{"compound": "sapphire (aluminum oxide)", "system": "Zn(Al)–Y(Al) pair, charge +1, spin 1, about C1 symmetry, nucleus: O with 2 Al at 1.89 to 1.91 Å, 1 Zn at 2.05 Å and 1 Y at 2.12 Å, 2.61 Å from the atom with the most spin", "method": "r2SCAN on HSE06 geometries", "remark": "the sign means little, as η is near 1", "¹⁷O nuclear quadrupole coupling e²Qq/h [MHz]": -3.38}